| Compound | Space group | System | Functional | Remark | Result |
|---|---|---|---|---|---|
| isolated neutral Sn–I diatomic system | - | zero of energy at infinitely separated atoms, lowest electronic state obtained | scalar-relativistic PBE0 | not checked against measurements | interatomic potential energy U(r) at r = 0.35 Å 9620.7 eV; interatomic potential energy U(r) at r = 0.4 Å 6735.6 eV; interatomic potential energy U(r) at r = 0.45 Å 4883.4 eV; interatomic potential energy U(r) at r = 0.5 Å 3616.9 eV; interatomic potential energy U(r) at r = 0.6 Å 2043.9 eV; interatomic potential energy U(r) at r = 0.7 Å 1203.4 eV |
| β-Si3N4(0001) with NH2 and NH coverages of 6.0 and 6.0 nm⁻² | - | band of the antisymmetric C-H stretch of CH3 bonded to Si (4 modes per cell) at the reacting site after the step N-H* + SiMe3Cl → N-SiMe2Cl* + CH4, in-plane cell area of 1.5 nm² | rev-vdW-DF2 | the product may have lower forms | mean bond distance of the stretching bonds 1.102 Å |
| 3C-SiC | F-43m | Pt_Si center | r2SCAN with HSE06 band edges | - | zero-phonon line energy E_ZPL for capture of an electron by the defect with charge +2 1.32 eV; dFC (electron capture, initial charge state +2) 0.30 eV; mean energy of the phonons coupled to electron capture by a center of charge +2 85 meV; lower-bound estimate of the Huang–Rhys parameter S for electron trapping in charge state +2 3.5; classical activation energy for non-radiative electron capture by a centre of charge +2 0.89 eV; PL FWHM (300 K, electron capture, initial charge +2) 0.39 eV |
| dissociative attachment process e + CH2=NH → H⁻ + HCNH in the gas phase | - | parent molecule: methanimine | r2SCAN-D4//ωB97X-D3(BJ) | not checked against measurements | Eth (thermochemical, 0 K) 3.19 eV |
| adsorbate-free Cu(111) | - | surface Cu atom (bonded to 9 Cu, and to Ga of the adsorbate; level with the adsorbate-free surface's top heavy atom; one of 3 alike) beside reacted GaCl3 (split into ClGa (on Cu) and 2 × Cl (on Cu)), areal coverage of 1.14 per square nanometer | r2SCAN on r2SCAN+rVV10 geometries | other products may be lower | Cu Bader charge (ground state) -0.09 e; net Bader charge of the core-ionized copper atom, core-hole charge included 0.41 e; peak-to-peak variation of the initial-state copper 2p3/2 shift among like atoms 0.14 eV |
| an O vacancy with 2 N in place of 2 O beside it near the interface of amorphous SiO2 on amorphous InGaZnO4 (model 2) | - | 2.3 Å into the amorphous InGaZnO4 from interface 1 | HSE06 | one site in one model; the glass itself may hold the carrier; a nearby site is lower; a lower state of another sort isn't counted; the defect moves or rebonds away from this site; includes a wider rearrangement of the stack; an unsure charge correction; its depth differs with its charge; this method missed its lab check | thermodynamic transition level ε(+4/0) relative to the valence band maximum of amorphous InGaZnO4 2.21 eV |
| pristine surface of amorphous InGaZnO4 | - | C atom (bonded to H and 2 C; one of 5 alike) of intact adsorbed aniline, areal coverage of 0.86 per square nanometer | r2SCAN+rVV10 | one small patch, and a learned potential made the glass | carbon–hydrogen bond length 1.08 Å; C–C bond length 1.39 Å; vertical offset Δz from the highest non-H atom of the pre-adsorption surface 1.1 Å |
| aqueous conversion of [Zn(H3SiO4)(H2O)5]⁺ (octahedral, singlet, ligand bound by 1 O, protonated at O ×3) to [Zn(H3SiO4)(H2O)4]⁺ (trigonal bipyramidal, singlet, ligand bound by 1 O, protonated at O ×3) | - | balanced by liquid water; ligand, in any protonation state: silicate | LC-ωPBE-D3(BJ)/SMD//B3LYP-D4 with no outer waters | not checked against measurements | change in standard Gibbs free energy at 25 °C 0.5 kJ/mol |
| BH(ads) → B(ads) + H(ads) on Mo(110) at 10.7 nm⁻² F precoverage | - | in-plane cell area 1.12 nm² | harmonic transition-state theory on optB88-vdW//rev-vdW-DF2 | the same calculation in rev-vdW-DF2 missed its lab check on clean surfaces' barriers; the layer has a lower arrangement that the search missed; the barrier may be too high, as the path starts above the reactants' lowest state | log₁₀(k_−1/s⁻¹), reverse step, per site with θ = 1 for each reacting adsorbate, T = 300 °C 8.7 |
| amorphous In-Ga-Zn oxide (In:Ga:Zn = 3:1:1) | - | O atom (neighbours Ga at 1.87 Å (which has 4 O), Ga at 1.91 Å (4 O), In at 2.22 Å (6 O), In at 2.46 Å (6 O); 2.22 Å from the defect) at an O vacancy (charge +2; the missing O was bonded to 1 In and 2 Ga; nearest metals Ga at 2.0 Å, In at 2.1 Å, Ga at 2.3 Å, Zn at 2.7 Å and In at 3.4 Å) | LAK ΔSCF on r2SCAN geometries | not checked against measurements; a learned potential made the glass; without the cell's charged background, about 0.2 eV higher per unit of positive charge | ΔBE(O 1s) relative to the O mean in the defect-free film 0.97 eV |
| gaseous AcOnBu | - | name: butyl acetate | ωB97M-V//ωB97X-D3(BJ) | not checked against measurements; spin-contaminated; not a one-electron transition, so may not be a spectrum's first strong band; the ion is at best metastable | VDE of the anion (dissociated into weakly bound fragments) 3.91 eV |
| otherwise H-terminated Ge(001)-2×1 | - | band of the bend of GeH bonded to two Ge (the higher in wavenumber of 2 such; one mode per cell) at the reacting site after the step GeH3* → GeH* + H2(g) (at the two atoms of one dimer (Ge-GeH3 and Ge-H)), in-plane cell area of 2.6 nm² | PBEsol | not checked against measurements; the product may have lower forms | surface-normal component of the infrared intensity per cell 1.0 km/mol |
| quartz (SiO2) | P3221 | B_Si–Mg_Si, charge -2, spin 1/2, about C1 symmetry, nucleus: Mg with 4 O at 1.87 to 2.00 Å, part of the defect, 2.0 Å from the atom with the most spin | HSE06 | the isotropic part lacks core polarization | isotropic hyperfine constant a(²⁵Mg) 2.88 MHz; b(²⁵Mg) = (A∥ − a)/2 -0.27 MHz |
| a-In–Ga–Zn–O with cation ratio In:Ga:Zn = 1:2:1 | - | Zn atom (bonded to 5 O at 1.90 to 2.30 Å), pristine structure from quench run 2 | HSE06 on r2SCAN geometries | such values missed their lab check; a learned potential made the glass | C_Q (e²qQ/h) of ⁶⁷Zn -28.9 MHz |
| CH3N(C)CH2* → CH3N(C)CH* + H* on Ru(0001) | - | - | harmonic transition-state theory on rev-vdW-DF2 | this method missed its lab check on barriers | log10 k_fwd (s⁻¹) at 200 °C 8.1; log10 k_fwd (s⁻¹) at 300 °C 9.1; log10 k_fwd (s⁻¹) at 400 °C 9.8; log₁₀(k_−1/s⁻¹), reverse step, per site with θ = 1 for each reacting adsorbate, T = 300 °C 7.4 |
| Ta(HI)(NH) adsorbed on the N-terminated (10-11) surface of ε-TaN | - | - | rev-vdW-DF2 | this method missed its lab check | E_f (vs. Ta(s), HI(g), NH3(g), H2(g)) -1.45 eV |
| the transition state for diffusion of Cl into the Al-terminated θ-CuAl2(001) surface | - | 1.4 Cl atoms/nm², between its most stable site up to 2.15 Å deep and that 2.15 to 4.3 Å deep | rev-vdW-DF2 | - | lower of the two Cl vibrational frequencies perpendicular to the path (host atoms fixed) 137 cm^-1; larger of the two chlorine normal-mode frequencies transverse to the reaction path with the host immobilized 273 cm^-1 |
| a 5-atom Pt cluster on bare AlN(10-10) | - | lowest heaped or upright form | r2SCAN+rVV10 | - | shortest Pt-Pt bond length in the cluster 2.49 Å; shortest bond length to surface N 1.98 Å; total Bader charge of the cluster -1.44 e; total Hirshfeld spin moment of the cluster 1.7 μ_B; metal–support adhesion energy of the whole cluster, with the free cluster held in its adsorbed shape (positive if bound) 12.00 eV |
| the gas-phase dissociation SiCl2(OiPr) → SiCl(OiPr) + Cl | - | - | B2GP-PLYP-D3(BJ)//ωB97X-D3(BJ) | not checked against measurements | bond dissociation energy at 0 K 2.69 eV |
| Pca2₁ ZrO2 with 6.25% Gd on cation sites, compensated by vacancies on 1.56% of O sites | - | (001) epitaxial film, -3% biaxial strain, alloy modeled by one Zr30Gd2O63 SQS | r2SCAN+rVV10 | - | effective coordination of Gd atoms 7.0; average bond length of Gd 2.312 Å; effective coordination of Zr atoms 6.7; average bond length of Zr 2.121 Å; effective coordination of O atoms 3.4; average bond length of O 2.126 Å |
| cubic Dy2O3 | - | Mo_Dy center, lattice site of multiplicity 8 and Wyckoff letter a, bonded to 6 O, bond lengths averaging 2.28 Å | r2SCAN | - | Bader charge on Mo for defect charge state q = +3 2.89 e; Bader charge on Mo for defect charge state q = +2 2.60 e; Bader charge on Mo for defect charge state q = +1 2.27 e; Bader charge on Mo for defect charge state q = 0 1.87 e; Bader charge on Mo for defect charge state q = -1 1.45 e |
| Ge (Fd-3m) with Ga on 1.56% of the Ge sites (6.8×10²⁰ cm⁻³) | - | periodic array of neutral dopants, at the undoped r2SCAN lattice, no spin-orbit coupling, conduction band edge taken at L | HSE06 on r2SCAN geometries | not checked against measurements | relative band velocity at EF (doped/undoped, with the dopant-array band-folding correction) 1.01; spectral weight of the unfolded band at the Fermi surface 96 %; contribution of gallium orbitals to the band on the Fermi surface (FS) 2.7 %; fraction of the band on the replaced host atom prior to doping, at the Fermi surface 1.6 % |
| HfO2(-111) (monoclinic, hydroxylated, terminal OH 2.3/nm², bridging OH 2.3/nm²) | - | band of the symmetric C-H stretch of CH3 bonded to Si (3 modes per cell) at the reacting site after the step O-H* + SiMe3Cl → O-SiMe3* + HCl, in-plane cell area of 1.3 nm² | PBEsol | not checked against measurements; the product may have lower forms | surface-normal component of the infrared intensity per cell 1.3 km/mol |
| gaseous MoOCl3 | - | name: trichlorooxomolybdenum | binary-encounter-Bethe (BEB) theory on Hartree-Fock orbitals with an ωB97M-V threshold | not checked against measurements; Hartree-Fock's electronic state may differ from DFT's | electron collisional ionisation rate coefficient in a Maxwellian plasma with kT_e = 2 eV 1.8e-16 m³/s; electron collisional ionisation rate coefficient in a Maxwellian plasma with kT_e = 3 eV 1.8e-15 m³/s; electron collisional ionisation rate coefficient in a Maxwellian plasma with kT_e = 5 eV 1.4e-14 m³/s; electron collisional ionisation rate coefficient in a Maxwellian plasma with kT_e = 10 eV 8.3e-14 m³/s |